Simulation summary

KH₂OBrCl₂ in Pc, no. 7; MS2 (remark: doubtful: it includes the strain energy of another functional's geometry); mixing enthalpy with respect to Pc KH₂OBr₃ and Pc KH₂OCl₃ -44.67 meV atom⁻¹